First-principles data

formula  space group  theory  computed bandgap energy [eV]
tetragonal MgB$_2$GeN$_4$  I$\bar{4}$2m, No. 121  DFT-r2SCAN  3.69